InScYN3 (space group No. 107) / HSE03 / calculated bandgap: 1.52 eV